Computed values

Calculations on NbVAu [Cmmm] with vdW-DF-cx (remark: doubtful: it includes the strain energy of another functional's geometry) yield an excess enthalpy over a mechanical mixture of Fmmm Nb2Au and Fmmm V2Au of 20.67 meV/atom. With optB88-vdW, we obtain for NbV3Au2 [Amm2] (remark: doubtful: it includes the strain energy of another functional's geometry) an excess enthalpy over a mechanical mixture of Fmmm Nb2Au and Fmmm V2Au of 15.03 meV/atom.